First-principles data

[transition-state theory on rev-vdW-DF2//r2SCAN+rVV10] amorphous TiO₂ surface with an OH density of 4.1 nm⁻², reaction OH* + BuSH → SBu* + H2O (BuSH = butanethiol), lateral cell area 1.46 nm², under 10 Pa of gas (remark: this method missed its lab check on sticking probabilities; one patch of a glass that a learned potential made): Arrhenius activation energy of the reaction from the adsorbed state at 250 °C = 0.29 eV, log10 of the forward rate constant from the adsorbed state (s⁻¹) at 250 °C = 9.0, log10 of the reaction probability per impingement at T = 250 °C = -2.9
[DFT-PBEsol] (Ca, Zr)-codoped w-AlN with Ca on 8.33% and Zr on 8.33% of cation sites, film orientation (0001), +2% biaxial strain, single quasi-random Al₄₀Ca₄Zr₄N₄₈ supercell, mono-domain (remark: not checked against measurements): piezoelectric coefficient e33 = 2.40 C/m2, piezoelectric coefficient e31 = -0.59 C/m2, piezoelectric coefficient e15 = -0.23 C/m2, piezoelectric stress constant e31,f of a clamped thin film = -1.82 C/m2
[transition-state theory on rev-vdW-DF2//r2SCAN+rVV10] bare (0001) face of ruthenium, HfCl4 adsorbed on a full inhibitor layer of CF3COOH (bound by CF3COOH → C2O2F3* + ½ H2; 6.3 per nm²), less one molecule per cell,, lateral cell area 1.57 nm², under 10 Pa of gas (remark: not checked against measurements; with estimated vibrations): log10 of the equilibrium site occupancy (fraction of sites) by the intact molecule at 250 °C, neglecting reactions = -11.0
[r2SCAN+rVV10 on rescaled PBEsol geometries] Co(0001) surface (P6₃/mmc), reconstruction not included (remark: not checked against measurements): surface energy σ = 2.53 J/m2 [experimental value: Co (phase not stated): mean surface energy 2.282 J/m² (high temperature, printed temperature unit doubtful)]